Calculated properties

Crystal & Symmetry & Method & Result \\
\hline
Lu2Hf2O7 & P-4m2 & r²SCAN+rVV10 & net magnetic moment 0.00 μB per atom \\
orthorhombic HfClF3 & No. 62 & DFT (r2SCAN) & density 6.76 g/cm³; cohesive energy 5.54 eV/atom \\